DFT results

MnTa2Se4 in P-1, no. 2
functional: DFT-PBEsol
DOS within ~0.4 eV of E_F: 0.394 states/eV per atom
largest local magnetic moment (spin contribution): 3.871 μB

Ba2In7Al in P-4m2, neutral In vacancy (site 3 of 5), 30-atom cell
functional: DFT (LDA)
DOS within ~0.4 eV of E_F: 0.367 states/eV per atom

Au2MgCa in P4/mmm, no. 123, neutral Mg on the Ca site, 32-atom cell
functional: optB88-vdW
DOS within ~0.4 eV of E_F: 0.374 states/eV per atom

Mg12PdIn3 in P4/mmm, neutral Pd-on-In antisite (site 2 of 2), 32-atom cell
functional: vdW-DF-C09
DOS within ~0.4 eV of E_F: 0.409 states/eV per atom